Calculated properties

When intermetallic Ti3In in Fm-3m is calculated with r2SCAN, the mean atomic volume is 18.3 A^3/atom.